Calculated properties

According to PBEsol on HSE06 geometries, the H_i–O_i complex in bixbyite In2O3 (charge 0, spin 1/2, about C1 symmetry, nucleus: In with 6 O at 2.17 to 2.24 Å, 2.64 Å from the atom with the most spin) (remark: this charge is never the stable one) has a quadrupolar coupling constant C_Q of ¹¹⁵In of 153 MHz and a Voronoi atomic spin population ρ of -0.004 electrons.